{"compound": "RbSbF₃Br", "space_group": "P1̄", "method": "hybrid DFT (HSE06)", "theoretical widest DOS gap near the Fermi level EF [eV]": 4.811, "theoretical E_gap (HOMO-LUMO) [eV]": 4.811}